removal of the (CH3)3CN ligand from adsorbed Mo((CH3)3CN) on Mo(110) to form Mo* + (CH3)3CN* | harmonic transition-state theory on rev-vdW-DF2 (remark: this method missed its lab check on barriers; a bond is so stretched that an adsorbate may be little more than its pieces; a ligand is bound by another atom than usual; the saddle has no imaginary mode on a rigid slab; the barrier may be far too high, as the path may not begin at the reactant's lowest pose) | log10 of the forward rate constant in s⁻¹ (200 °C) 6.5 | log10 of the forward rate constant in s⁻¹ (300 °C) 7.6 | log10 of the forward rate constant in s⁻¹ (400 °C) 8.4